Formula & Method & Work of separation [J/m2] & Shortest distance across the interface [Å] & Dipole-induced potential shift at the interface [eV] \\
\hline
Pnma YF3(101) on R-3m KYS2(0001) & r²SCAN+rVV10 & 0.580 & 2.40 & 3.44 \\